First-principles data

## Y3ONSe2 [C2/m]
DFT (r2SCAN) results
magnetic moment per atom: 0.00 μB/atom

## KLaPdO3 [C2/m]
DFT (r2SCAN) results
magnetic moment per atom: 0.00 μB/atom

## KYNi3As3O [P4/mmm]
DFT (r2SCAN) results
magnetic moment per atom: 0.00 μB/atom

## TaSiC₂ [No. 156]
r2SCAN+rVV10 results
magnetic moment per atom: 0.00 μB/atom